{"compound": "Zr3Ni4As4", "space_group": "I-42m", "method": "r2SCAN shifted to the HSE06 gap", "n(E ⊥ c) at 589 nm": 4.55, "index of refraction along c at a wavelength of 589 nm": 4.35}
{"compound": "monoclinic CsSnCl3", "space_group": "P21/c", "method": "r2SCAN+rVV10 shifted to the HSE06 gap", "b-axis refractive index at 589 nm": 1.90, "n(589 nm, E ⊥ ab)": 1.95, "n (E ∥ a, λ = 589 nm)": 2.05}